## Si(nPr)(OMe)3 adsorbed on hydroxylated anatase TiO2(001), with 4.7 terminal OH per nm², coverage 0.78 per nm², intact
ωB97M-V//r2SCAN+rVV10 results
remark: not checked against measurements; the real surface's reconstruction is left out
ΔE_ads (negative means binding): -1.84 eV

## amorphous AlOF, reaction Al* + 3 F* + 2 C2H6(g) → Al vacancy + AlF(C2H5)2(g) + 2 HF(g) at a top Al atom (originally bonded to 4 F and 2 O), in a rebuilt form of the surface, 1.39 nm² cell
r2SCAN+rVV10 results
remark: this method missed its lab check on which materials etch; one site of one small amorphous model
overall reaction energy per removed atom: 9.59 eV

## fluorinated bixbyite In2O3 (111) surface, 3.4 bridging fluorine atoms per nm², after replacing 3.4 O per nm² by 2 F each, cell area 1.78 nm²
r2SCAN+rVV10 results
remark: a rebuilt layer, which a real surface needn't reach; from a provisional projection
mean ICOHP before surface modification of the In–F and In–O backbonds that stay unbroken (surface In that binds 2 of the added F atoms): -3.42 eV
bond-averaged ICOHP after surface treatment for the surviving backbonds to F and O of a surface In atom with 2 newly attached F: -3.49 eV

## bare m-HfO2(-111) surface, C atom (bonded to 3 H and N; C-N 1.49 Å) of intact adsorbed SiMe3(NMe2), at a coverage of 0.76/nm²
HSE06 ΔSCF on r2SCAN+rVV10 geometries results
remark: its lab check passed, but had no case like this
EB(C 1s) (adsorbate-free surface E_vac = 0, calibrated to one experimental line): 290.79 eV

## the reaction Co(EtCp)* → Co(cyclo[C(CHCH3)CHCHCHCH])* + H* on Si-terminated CoSi2(111)
r2SCAN+rVV10//rev-vdW-DF2 results
remark: the same calculation in rev-vdW-DF2 missed its lab check
Ea from the adsorbed reactant: 1.10 eV

## gaseous BCl2(NHtBu)⁻, doublet, anion of: (tert-butylamino)dichloroborane
ωB97X-D3(BJ) results
remark: the ion is at best metastable
zero-point energy: 3.910 eV

## a-Si3N4 surface bearing 4.3 NH2 groups and 4.3 NH groups per nm², reaction N-H* + Ru(tmm)(CO)3 → N-Ru(CO)3(tmm·H)* (Ru(tmm)(CO)3 = tricarbonyl(trimethylenemethane)ruthenium) at a full inhibitor layer of benzenethiol (bound by PhSH + NH2* → C6H5S* + NH3; 3.4 per nm²), supercell area 1.16 nm², p_gas = 10 Pa
transition-state theory on ωB97M-V//r2SCAN+rVV10 results
remark: not checked against measurements; from a constrained structure, not a true saddle; its edge-sharing tetrahedra may be unusually reactive; one patch of a glass that a learned potential made; the final products' energy is unknown; the slab has a lower form; with estimated vibrations
log10 of the net rate per site in s⁻¹ at 150 °C, ignoring competing reactions: -45.1
log10 of the net rate per site in s⁻¹ at 250 °C, ignoring competing reactions: -36.6
log10 of the net rate per site in s⁻¹ at 350 °C, ignoring competing reactions: -30.8

## the gas-phase dissociative electron attachment e⁻ + SiCl3(OMe) → SiCl3⁻ + OCH3
CCSD(T)//ωB97X-D3(BJ) results
remark: not checked against measurements
thermodynamic threshold energy at 0 K: 2.21 eV

## hydroxylated α-quartz SiO2(0001) (9.7 geminal silanols/nm²), etch step (*O)2SiF2 + NH3(g) → (*O)SiF2(NH2) + *OH (NH3 breaking the Si-O back bond), in-plane cell area of 1.44 nm²
RPBE//r2SCAN+rVV10 results
remark: not checked against measurements
reactant adsorption energy (negative if bound): -0.48 eV
reaction energy from separated reactants to product: 1.14 eV
energy of reaction from isolated reactants to product at the most favorable site sampled: 0.65 eV

## a-InGaZnO4 (low density, 5.24 g/cc), O atom (neighbours Ga at 1.83 Å (which has 4 O), Ga at 1.86 Å (3 O), In at 2.22 Å (6 O); 3.11 Å from the defect) at an O vacancy (charge +1; the missing O was bonded to 2 In and 1 Ga; nearest metals In at 2.4 Å, In at 2.5 Å, Ga at 3.1 Å, Ga at 3.1 Å and In at 3.5 Å)
r2SCAN results
remark: not checked against measurements; a learned potential made the glass; this form is never the stable one in HSE06
¹⁷O Fermi contact term: -55.4 MHz
¹⁷O hyperfine tensor eigenvalue closest to zero: -43.6 MHz
¹⁷O HFC tensor principal value of intermediate magnitude: -44.1 MHz
principal ¹⁷O hyperfine coupling constant of largest magnitude: -78.4 MHz

## gas-phase dissociative electron attachment e⁻ + ZnH(SMe) → Zn(SMe)⁻ + H
B2GP-PLYP-D3(BJ)//ωB97X-D3(BJ) results
remark: not checked against measurements
thermodynamic threshold energy at 0 K: 1.58 eV

## amorphous MoO3 with 4.1 OH per nm² (a model of molybdenum's native oxide), reaction OH* + BuPO3H2 → O2P(OH)Bu* + H2O (BuPO3H2 = butylphosphonic acid), 1.46 nm² cell, gas at 10 Pa
transition-state theory on r2SCAN+rVV10 results
remark: not checked against measurements; one patch of a glass that a learned potential made; the path is probably at a poor site
Ea for desorption of the gaseous product (Arrhenius, 250 °C): 1.15 eV
log10(A_des / s⁻¹) for the gaseous product at 250 °C: 17.1
log10(k_des/s⁻¹) of the gaseous product at 250 °C: 6.0

## electron-impact polar dissociation of SbH gas to H⁻ + Sb⁺
ωB97M-V//ωB97X-D3(BJ) results
remark: not checked against measurements; an atom's spin-orbit lowering may be too small
thermodynamic threshold energy at 0 K: 10.34 eV

## ZrO2 (polar orthorhombic Pca2₁) doped with Ca on 9.38% of the cation sublattice and charge-balanced by vacancies on 4.69% of O sites, σ = 0, Zr29Ca3O61 SQS (one configuration), lowest path found for P reversal of 32 f.u., no constraint on the path
r2SCAN+rVV10 results
remark: not checked against measurements; the polar phase is strongly distorted
polarization switching barrier: 64.2 meV per formula unit

## the gas-phase dissociative ionization e⁻ + hfac → CF3C(O)CHCO⁺ + CF3 + 2 e⁻, parent molecule: the neutral radical of the hexafluoroacetylacetonato ligand
r2SCAN-D4//ωB97X-D3(BJ) results
remark: not checked against measurements
thermodynamic threshold energy at 0 K: 11.02 eV

## AlCl2* dissociation to AlCl* + Cl* at the (321) surface of molybdenum
rev-vdW-DF2 results
remark: this method puts whole depositions too far uphill
reaction energy for separately adsorbed reactants and products: -0.83 eV

## charge-compensated Al-doped tetragonal ZrO2 (P42/nmc) with Al on 6.25% of cation sites and vacancies on 1.56% of O sites, epitaxially strained to the (111) plane of the polar phase at 0% biaxial strain, in its own lowest-energy orientation, single Zr30Al2O63 SQS
HSE06 on r2SCAN+rVV10 geometries results
remark: not checked against measurements
computed band gap (counting any defect levels): 5.40 eV

## amorphous In-Ga-Zn oxide (In:Ga:Zn = 5:1:3), O atom (bonded to 1 In, 1 Ga and 2 Zn; to 1 Ga and 2 Zn without the defect; 2.77 Å from the defect) at interstitial H (charge -1; as H on metal; nearest metals In at 1.8 Å, Ga at 2.0 Å, Ga at 2.6 Å, Zn at 2.8 Å and In at 3.4 Å)
r2SCAN results
remark: such values missed their lab check; a learned potential made the glass; usually not the lowest form at this charge
nuclear quadrupole coupling constant C_Q of ¹⁷O: -3.04 MHz
quadrupolar asymmetry: 0.43

## beta-gallia [C2/m, #12], potassium diffusing interstitially, path: the lowest for long-range travel along one line, charge +1
r2SCAN results
remark: a rival form or path lies close; not checked against measurements
Em(ΔV/V0 = -1.5%, hydrostatic strain): 0.374 eV
Em(ΔV/V0 = +1.5%, hydrostatic strain): 0.379 eV
migration barrier Em (ε_biaxial = -2%, (001) plane): 0.945 eV
migration barrier Em (ε_biaxial = +2%, (001) plane): 0.032 eV
migration barrier Em, uniaxially stressed along [100] to -1% strain: 0.461 eV
migration barrier Em, uniaxially stressed along [100] to +1% strain: 0.282 eV

## gas-phase dissociative electron attachment e⁻ + GeCl3(StBu) → GeCl2(StBu)⁻ + Cl
B2GP-PLYP-D3(BJ)//ωB97X-D3(BJ) results
remark: not checked against measurements
thermodynamic threshold energy at 0 K: 0.50 eV

## gaseous GeMeCl3⁻, doublet, anion of: trichloro(methyl)germane
ωB97X-D3(BJ) results
zero-point energy: 1.078 eV
lowest vibrational frequency in the harmonic approximation: 56 cm⁻¹
highest normal-mode frequency (harmonic): 3179 cm⁻¹

## an O vacancy in amorphous In-Ga-Zn oxide (In:Ga:Zn = 3:1:2), mean over O sites bonded to 1 In + 1 Ga + 2 Zn
r2SCAN results
remark: a learned potential made the glass; not checked against measurements
E − ⟨E⟩ over O sites at q = +2: -0.06 eV

## wurtzite aluminium nitride, manganese-on-aluminum substitution (MnAl), 1×10^20 uncharged defects per cm³, each with 4 unpaired electrons, mean over directions
HSE06 (partly with r2SCAN force constants) + T-matrix and Boltzmann transport results
remark: the same calculation in r2SCAN missed its lab check; leaves out scattering by the defect's spin or reorientation
lattice thermal conductivity reduction at room temperature: 56 %
Δ(1/κ) at room temperature: 3.8 m K/kW

## gas-phase reaction MoO2Br2 + Si(OH)(NH2)3 → MoO(OSi(NH2)3)(OH)Br2, second reactant: a molecular model of a silanol on nitride; surface modeled: silicon nitride
ωB97M-V//ωB97X-D3(BJ) results
remark: not checked against measurements; another of the model's groups binds in the highest saddle, which may lie too low; part of the path wasn't followed, so the barrier may be higher
ΔH‡ (298 K, singlet path, vs. separated reactants): 8.8 kJ mol⁻¹

## oxygen vacancy in Pt(111)/amorphous HfO2/Pt(111) capacitor stack, site in the amorphous HfO2 film with 4 Hf bonds, 7.5 Å from the electrode's outermost plane at interface 1, 9.9×10¹³ cm⁻²
HSE06 results
remark: one site in one model; the defect moves or rebonds away from this site; includes another atom's leaving its site; includes a wider rearrangement of the stack; a lone defect's would differ; run without spin; not checked against measurements
formation energy at the Fermi energy of the electrode, using the O2 molecule as the chemical potential reference: 2.33 eV
O scavenging energy with the electrode interior taking up this site's O interstitially (negative = energy gain): 3.28 eV

## amorphous oxide of In and Zn in the atomic ratio 1:2, O atom (bonded to 1 In and 3 Zn; 2.93 Å from the defect) at an O vacancy (charge +2; the missing O was bonded to 1 In and 3 Zn; nearest metals In at 2.3 Å, Zn at 2.4 Å, Zn at 2.5 Å, Zn at 2.7 Å and Zn at 3.3 Å)
r2SCAN results
remark: not checked against measurements; a learned potential made the glass; without the cell's charged background, about 0.2 eV higher per unit of positive charge; with the core hole its sign may differ
initial-state contribution to the O 1s binding energy shift from the average over O atoms in the defect-free film: 0.52 eV
ΔEB(O 1s, initial state) with respect to the same site in the defect-free cell: 0.16 eV

## 1T-HfS2-monolayer-supported Ni5 cluster, lowest-energy structure lying parallel to the surface
r2SCAN+rVV10 results
shortest intracluster Ni–Ni distance: 2.42 angstrom
minimum distance to surface S atoms: 2.10 angstrom
cluster net charge from Bader analysis: 0.82 e
net Hirshfeld spin moment of the cluster: 0.3 μ_B
adhesion energy of the cluster to the support, without cluster relaxation energy (positive = attractive): 12.07 eV

## polar dissociation of an isolated GeCl3(NH2) molecule to GeCl2(NH2)⁺ and Cl⁻ by electron impact
ωB97M-V//ωB97X-D3(BJ) results
remark: not checked against measurements
thermodynamic threshold energy at 0 K: 7.94 eV

## amorphous Al2O3 with 7.2 OH per nm², MoO2Cl2 adsorbed on a full inhibitor layer of hexanethiol (bound by HexSH + OH* → C6H13S* + H2O; 4.5 per nm²), 1.11 nm² cell
r2SCAN+rVV10 results
remark: one patch of a glass that a learned potential made; the slab has a lower form
shortest O–H distance between the molecule and the surface (O in the molecule, H in the surface): 1.73 angstrom
smallest separation between an Mo atom of the molecule and an S atom of an inhibitor: 2.55 angstrom
h(Mo) of the precursor above the uppermost heavy atom of the unperturbed layer: -5.0 angstrom
q_Bader of the adsorbed molecule: -0.32 e

## the gas-phase dissociative ionization e⁻ + CF3CH2CH3 → CF3CH2CH2⁺ + H + 2 e⁻, parent molecule: 1,1,1-trifluoropropane
B2GP-PLYP-D3(BJ)//ωB97X-D3(BJ) results
remark: this method's mean absolute error is over its lab check's limit
thermodynamic threshold energy at 0 K: 13.06 eV

## gas-phase dissociative ionization e⁻ + Mo(PhEt)(CO)2 → Mo(PhEt)(CO) + CO⁺ + 2 e⁻, PhEt: ethylbenzene
PBE0-D3(BJ)//ωB97X-D3(BJ) results
remark: not checked against measurements
thermodynamic threshold energy at 0 K: 16.21 eV

## BaTiO3 (perovskite, 8 f.u. cell, 6 Hf in place of Ti), one special quasirandom structure relaxed to zero stress, space group P4mm, pseudocubic a ≤ b ≤ c
PBEsol results
remark: not checked against measurements; its symmetry isn't settled; includes local shifts around the defects
mean polar displacement Δ_Ti along a: 0.000 angstrom
average Ti polar off-centering along b: 0.000 angstrom
mean Ti polar displacement ⟨uc⟩: 0.166 angstrom